Si–O scission in Si(OH)3-OH by H3PO4(aq), no further explicit waters, etchant at 1 mol/L, an alternative to the lowest path found, associative path; ωB97M-V/C-PCM//B3LYP-D4 (remark: this method missed its lab check); Gibbs free energy barrier at 25 °C (largest rise from the reactants or any preceding minimum): 60.0 kJ mol⁻¹
NH3-assisted Ge-Si hydrolysis step in aqueous etching of SiGe (modeled by the GeH(SiH3)2-SiH3 cluster), 3 additional explicit water molecules, 1 M etchant, direct pathway without an adduct, not the lowest path found; LC-ωPBE-D3(BJ)/SMD//B3LYP-D4 (remark: this method missed its lab check; ωB97M-V's barriers for Ge and SiGe are far above those from measured etch rates); Gibbs free energy barrier at 25 °C (largest rise from the reactants or any preceding minimum): 181.6 kJ mol⁻¹
oxidative attack of Br2 on the In–Sb bond of the InCl2(H2O)–SbH2 cluster model of InSb in water, extra explicit H2O: 3, etchant: 1 mol/L, reaction type: multistep oxidation; PBE0-D3(BJ)/SMD//B3LYP-D4 (remark: this method missed its lab check; rough, as its top isn't a saddle; the metal has fewer neighbors than in many solids, so may react far more easily than its film; the metal may hold too few waters; ωB97M-V's barriers on metals are below measured ones); Gibbs free energy barrier at 25 °C (largest rise from the reactants or any preceding minimum): 17.9 kJ mol⁻¹; lg(k/s⁻¹) per bond from Eyring theory at 25 °C and c(etchant) = 1 mol/L: 9.7
the aqueous cleavage of the Si-O bond of SiH2(GeH3)-OH (a cluster model of SiGe) by HF with H3O⁺, 3 further explicit waters, etchant at 1 mol/L, its parts already together, associative path; ωB97M-V/SMD//B3LYP-D4 (remark: this method missed its lab check); Gibbs free energy barrier at 25 °C (largest rise from the reactants or any preceding minimum): 45.9 kJ mol⁻¹; log10 of the per-bond transition state theory rate in s⁻¹ at 25 °C with 1 M preformed etchant complex: 4.7
Si-Si bond oxidation step in aqueous H2SO5 for SiH2-Si on a (100)-like edge of a ten-atom cage cluster cut from bulk Si and terminated with H, microsolvated by 3 additional waters, 1 M etchant with its components preassociated, oxidation in a single step; LC-ωPBE-D3(BJ)/SMD//B3LYP-D4 (remark: this method missed its lab check); Gibbs free energy barrier at 25 °C (largest rise from the reactants or any preceding minimum): 160.5 kJ mol⁻¹; log10 of the per-bond transition state theory rate in s⁻¹ at 25 °C with 1 M preformed etchant complex: -15.3
Si–H bond breaking in the native-oxide-on-silicon model Si(OSiH3)(SiH3)2–H by the HF2⁻ anion and NH4⁺ cation in aqueous solution, 1 M pre-complexed etchant, +3 explicit H2O, associative route; ωB97M-V/C-PCM//B3LYP-D4 (remark: this method missed its lab check); Gibbs free energy barrier at 25 °C (largest rise from the reactants or any preceding minimum): 71.2 kJ mol⁻¹; log10 of the per-bond transition state theory rate in s⁻¹ at 25 °C with 1 M preformed etchant complex: 0.3
aqueous cleavage of the Si-C bond of SiF3-CH=CH2 (a cluster model of a low-k film, as made or after a plasma) by acid hydrolysis with H3O⁺, 1 M etchant, 3 more waters treated explicitly, associative channel, distinct from the lowest-lying path found; ωB97M-V/SMD//B3LYP-D4 (remark: this method missed its lab check; probably too high, as the hydronium must stay beside the bond); Gibbs free energy barrier at 25 °C (largest rise from the reactants or any preceding minimum): 150.5 kJ mol⁻¹
aqueous Sn(OH)F2-OSn(OH)3 + F⁻ reaction (Sn–O cleavage, SnO2 cluster model), 3 additional explicit water molecules, 1 M etchant, alternative to the lowest pathway found, incoming group binds to the metal first; LC-ωPBE-D3(BJ)/SMD//B3LYP-D4 (remark: this method missed its lab check; the metal has fewer neighbors than in many solids, so may react far more easily than its film; the metal may hold too few waters; ωB97M-V's barriers on metals are below measured ones; forms with a further bridge, which can be much lower, were left out); Gibbs free energy barrier at 25 °C (largest rise from the reactants or any preceding minimum): 71.1 kJ mol⁻¹